First-principles data

amorphous In2O3, In atom (bonded to 6 O at 2.15 to 2.38 Å) (the lower in coupling of 2 such), defect-free, quenched sample 5 by r2SCAN with semicore states (remark: such values missed their lab check, which had only other elements; a learned potential made the glass) → ¹¹⁵In quadrupolar coupling constant C_Q -188 MHz
amorphous In-Zn oxide (In:Zn = 5:1), In atom (bonded to 6 O; 3.86 Å from the defect) at an O vacancy holding two H (charge +2; as one H on metal and a hydroxyl; the missing O was bonded to 3 In; nearest metals In at 2.0 Å, In at 2.3 Å, In at 2.7 Å, Zn at 2.8 Å and In at 3.5 Å) by LAK on r2SCAN geometries (remark: such values missed their lab check, which had only other elements; a learned potential made the glass; the sign means little, as η is near 1) → ¹¹⁵In quadrupolar coupling constant C_Q 169 MHz
amorphous In-Ga-Zn oxide (In:Ga:Zn = 5:1:6), In atom (bonded to 5 O; 3.16 Å from the defect) at interstitial H (charge -1; as a hydroxyl; nearest metals Zn at 2.3 Å, Zn at 2.4 Å, Zn at 2.5 Å, In at 2.9 Å and Zn at 2.9 Å) by r²SCAN (remark: such values missed their lab check, which had only other elements; a learned potential made the glass; it may ionize in a larger cell; metals trap two of the electrons, and in HSE06 such forms are almost never as stable as charge +1; includes a lasting rearrangement of the glass) → ¹¹⁵In quadrupolar coupling constant C_Q 247 MHz, η_Q 0.74
amorphous In-Ga mixed oxide with a molar In-to-Ga ratio of 2:1, In atom (bonded to 6 O and 1 H; to 6 O without the defect; 2.43 Å from the defect) at an O vacancy holding one H (charge -1; as H on metal; the missing O was bonded to 2 In and 1 Ga; nearest metals In at 1.6 Å, Ga at 1.8 Å, In at 2.2 Å, In at 3.5 Å and In at 3.5 Å) by LAK on r2SCAN geometries (remark: such values missed their lab check, which had only other elements; a learned potential made the glass; it may ionize in a larger cell; metals trap two of the electrons, and in HSE06 such forms are almost never as stable as charge +1; the sign means little, as η is near 1) → ¹¹⁵In quadrupolar coupling constant C_Q -242 MHz